Calculated properties

beta-Si₃N₄ (space group P6₃/m, hexagonal), defect pair of a Hf substitutional on Si and a C substitutional on Si, charge 0, C1 but nearly Cs symmetry, local vibrational mode: the 2nd highest of 2 | HSE06 at r2SCAN's lattice (remark: may lie within the host's longitudinal optical band) | harmonic frequency ω: 1220 cm⁻¹
otherwise hydrogen-terminated Ge(110) surface, band of the bend of H bonded to Ge and Si (the lower in wavenumber of 2 such; one mode per cell) at the reacting site after the step SiH3* → SiH* + H2(g) (at two bonded surface atoms (Ge-SiH3 and Ge-H)), cell covering 1.4 square nanometres | rev-vdW-DF2 (remark: the product may have lower forms) | harmonic frequency ω: 641 cm⁻¹
α-cristobalite SiO2(101) with 4.9 single silanols per nm², band of the rock of CH2 bonded to two C (mixed with the rock of CH3 bonded to C; one mode per cell) at the reacting site after the step O-H* + Ru(EtCp)(dmpd) → O-Ru(EtCp)* + Hdmpd (dmpd = 2,4-dimethylpentadienyl), 1.6 nm² cell | r2SCAN+rVV10 (remark: such values missed their lab check in r2SCAN+rVV10; the product may have lower forms) | harmonic frequency ω: 789 cm⁻¹ | harmonic frequency ω of the deuterated analog (D for H): 607 cm⁻¹
(2×1) reconstruction of clean Si(001), band of the rock of CH3 bonded to Si (mixed with the wag of SiH2 bonded to C and Ge; the lower in wavenumber of 2 such; one mode per cell) at the reacting site after the step SiH3CH3(g) → SiH2CH3* + H* (at neighbouring atoms of two dimers in one row (bare Si and bare Ge)), cell covering 2.4 square nanometres | DFT (PBEsol) (remark: the product may have lower forms) | harmonic frequency ω: 811 cm⁻¹
monoclinic HfO₂ (space group P2₁/c, monoclinic), defect pair of a Sr substitutional on Hf and a C substitutional on O, charge -1, at a 3-fold site of O, C1 symmetry, local vibrational mode: the only one, mainly a stretch of O-C | HSE06 at r2SCAN's lattice (remark: its lab check passed, but had no case like this) | harmonic frequency ω: 913 cm⁻¹
bare α-Al₂O₃(0001) slab, band of the C-H stretch of CH3 bonded to N (the 3rd highest in wavenumber of 3 such; 2 modes per cell) at the reacting site after the step SiMe3(NMe2) → SiMe3* + NMe2*, cell covering 1.4 square nanometres | rev-vdW-DF2 (remark: such values missed their lab check in r2SCAN+rVV10; the product may have lower forms) | intensity-weighted band center in the harmonic approximation: 2774 cm⁻¹
bare AlN(10-10), band of the umbrella of CH3 bonded to N (mixed with the antisymmetric deformation of CH3 bonded to N; antisymmetric deformation of CH3 bonded to Si; the higher in wavenumber of 2 such; one mode per cell) at the reacting site after the step SiMe3(NMe2) → SiMe3* + NMe2*, cell covering 0.9 square nanometres | rev-vdW-DF2 (remark: the product may have lower forms) | harmonic frequency ω: 1408 cm⁻¹